| crystal | system | theory | remark | isotropic ¹¹⁵In hyperfine coupling [MHz] | principal ¹¹⁵In hyperfine value (smallest in size) [MHz] | principal ¹¹⁵In hyperfine value (middle in size) [MHz] | principal ¹¹⁵In hyperfine value (largest in size) [MHz] |
|---|---|---|---|---|---|---|---|
| amorphous InGaZnO4 with a low mass density of 4.75 g cm⁻³ | In atom (neighbours O at 2.05, 2.07, 2.10, 2.21 and 2.23 Å; nearest metal Ga at 2.91 Å; 3.51 Å from the defect) at interstitial H (charge 0; as H on metal; nearest metals Zn at 1.6 Å, In at 2.1 Å, Zn at 3.2 Å, In at 3.5 Å and Ga at 3.6 Å) | LAK on r2SCAN geometries | a learned potential made the glass; the structure isn't a minimum in HSE06; the isotropic part lacks core polarization; this form is never the stable one in HSE06 | -50.4 | -48.7 | -49.6 | -52.8 |